Computed values

crystal, space group, system, method, remark, result
Sr2RuAlO6, Fm-3m, "neutral strontium vacancy defect (Vac_Sr), 40-atom cell, from the pure elements", MACE-MPA-0 (machine-learned potential), not the ground state, formation energy 6.7 eV
Cs3KS2, P-4m2, "neutral K vacancy, 24-atom cell", r2SCAN, -, mean outward shift of the defect site's first shell of neighbours 0.210 Å; largest shift of a host atom 0.220 Å
CsSrN9, C2/c, "S substituting for N (site 2 of 5), 1 in 36", HSE06, -, theoretical widest gap near the Fermi level 2.652 eV; theoretical gap between filled and empty levels 2.652 eV; net spin moment of the cell 1 μB; largest spin moment on one atom 0.221 μB
Mg2NiBr6, C2/m, "freestanding sheet, 2 layers", rVV10, -, electron effective mass 1.99 electron masses
ordered TiP0.5Sb0.5, P63/mmc, "tin on the antimony site (Sn_Sb), 1 in 8", PBEsol, -, substitution energy 0.7 eV
HfZrCSb, P63mc, -, rMGGAC, -, density of states within about 0.4 eV of the Fermi level 0.438 states/eV per atom
SrNi5P2, Immm, -, r2SCAN, -, density of states within about 0.2 eV of the Fermi level 0.678 states/eV per atom
K4Hf5O12, P-3m1, "neutral potassium vacancy defect (Vac_K) (site 2 of 2), 42-atom cell", Hartree-Fock, -, net spin moment of the cell 1 μB; largest spin moment on one atom 0.607 μB